rhombohedral BaSr2V2O8 [R-3m]
functional: r2SCAN meta-GGA
theoretical band gap: 4.1 eV